First-principles data

Formula & Space group & Case & Theory & Remark & Result & experimental value \\
\hline
Ca$_3$Ba$_3$Sb$_2$N$_2$ & P6$_3$/mmc, #194 & - & r²SCAN+rVV10 & - & density 4.88 g/cm³; energy above competing phases 65 meV/atom; cohesive energy 4.02 eV/atom & - \\
Mg$_5$Se$_4$S & Cmc2$_1$, #36 & temperature: 900, bands: hse06, carriers: electrons, doping: 19 & perturbation theory (r²SCAN) & - & electronic permittivity, as AMSET was given it 4.2 & - \\
Ti5CuBi3 & P63/mcm & - & DFT-r2SCAN & - & width of the hyperbolic range of photon energy 0.00 eV; chroma C* 7; lightness L* 74; redness a* 0.00; yellowness b* 7; least plasma energy over polarisations 2.12 eV & - \\
Sc$_2$Se$_3$O$_9$ & P6$_3$/m, #176 & - & DFT-HSE06 & - & computed least direct gap 5.91 eV & - \\
CaRhIn & Pnma & - & DFT-r2SCAN & - & volume 21.8 Å³ per atom & - \\
AlCdCuTe$_3$ & Cm, #8 & - & r²SCAN+rVV10 & - & lattice thermal conductivity in its best direction at 300 K by the Boltzmann equation in r2SCAN 6.36 W/(m K) & - \\
Ba5Ga6O14 & Cmc21 & - & DFT-r2SCAN & - & density 5.45 g/cm³; energy above competing phases 42 meV/atom; cohesive energy 5.18 eV/atom & - \\
Ca6YMn(BO3)6 & P-1 & - & Boltzmann equation in r²SCAN+U & without scattering by spins & ratio of the best direction's lattice thermal conductivity to the worst's at 300 K by the Boltzmann equation in r2SCAN+U 1.25; lattice thermal conductivity in its worst direction at 300 K by the Boltzmann equation in r2SCAN+U 1.13 W/(m K); mean lattice thermal conductivity in r2SCAN+U at 300 K 1.24 W/(m K) & - \\
ZrCu$_2$Ba$_2$S$_5$ & C2/m, #12 & - & DFT-r2SCAN & - & bulk modulus 60 GPa & - \\
NbTl$_3$Se$_4$ & I$\bar{4}$3m, #217 & - & HSEsol & - & static permittivity 19.9 & - \\
AlCdSbTe & R3m, #160 & - & AMSET without the carriers' screening of phonons (r²SCAN's bands fitted to HSE06's, with spin-orbit coupling) & - & share of polar phonons in the pure crystal's scattering of holes at 600 K 92 %; ratio of the best axis's peak power factor with holes at 600 K by AMSET to the worst axis's at that doping 1.2; peak power factor with holes at 600 K by AMSET along the best axis 17.3 μW/(cm K²); conductivity with 10¹⁹ holes per cm³ at 600 K by AMSET 69 S/cm; mobility with 10¹⁹ holes per cm³ at 600 K by AMSET 43 cm²/(V s) & - \\
In$_3$AsP$_2$ & Imm2, #44 & temperature: 300 & Boltzmann equation in r²SCAN+rVV10 & - & mean lattice thermal conductivity at 300 K by the Boltzmann equation in r2SCAN 38.71 W/(m K); lattice thermal conductivity in r2SCAN with dispersion forces at 300 K in the worst direction 38.07 W/(m K); ratio of the lattice thermal conductivity in r2SCAN with dispersion forces at 300 K in the best direction to that in the worst 1.03; mean width of the phonons, as a share of their frequency, in r2SCAN with dispersion forces at 300 K 0.7 %; share of the lattice thermal conductivity that is tunnelling between modes at 300 K by the Boltzmann equation in r2SCAN 0.00 % & - \\
CuInTe2 & I-42d & - & fully quasi-harmonic phonons in HSE06 (with r²SCAN's k-mesh correction) & - & mean linear thermal expansion at 300 K in the full quasi-harmonic approximation by HSE06 11.3 10⁻⁶/K & linear thermal expansion coefficient = 7.1 10⁻⁶/K \\
In$_2$Se$_2$S(310) surface & I4$_1$md, #109 & - & r²SCAN+rVV10 & perhaps lowered by a distortion & surface energy 0.50 J/m² & - \\
Sc3MgCu4 & R-3m & - & DFT-r2SCAN & - & computed band gap 0.00 eV & - \\
LaNb2Ge2 & I4/mmm & (116) surface & DFT-r2SCAN & - & surface energy 1.64 J/m² & - \\